Simulation summary

Compound  Symmetry  System  Method  Remark  b-axis lattice thermal conductivity at 300 K (BTE, r2SCAN) with the atomic mass of one element changed [W/m-K]  Phonon thermal conductivity in the c direction at 300 K from the BTE with r2SCAN force constants and one element assigned a different mass [W/m-K]
NiTeO4  P2_1/c  temperature: 300, mass of: Te, mass: 183.8  Boltzmann equation in r²SCAN, with Te's mass set to 183.8  without scattering by spins  16.91  24.88
TiMoN2  P6_3/mmc  temperature: 300, mass of: N, mass: 48.0  Boltzmann equation in r²SCAN, with N's mass set to 48  without scattering by electrons; metallic, and in good metals electrons carry most of the heat; the lattice part leaves out scattering by electrons, so may be too high  61.34  28.69
La2InTe  Cmcm  temperature: 300, mass of: La, mass: 45.0  Boltzmann equation in r²SCAN, with La's mass set to 45  without scattering by electrons; metallic, and in good metals electrons carry most of the heat; the lattice part leaves out scattering by electrons, so may be too high  4.22  11.05
Y2SnSe  I4_1/amd  temperature: 300, mass of: Se, mass: 32.0  Boltzmann equation in r²SCAN+rVV10, with Se's mass set to 32  without scattering by electrons; metallic, and in good metals electrons carry most of the heat; the lattice part leaves out scattering by electrons, so may be too high  14.98  9.41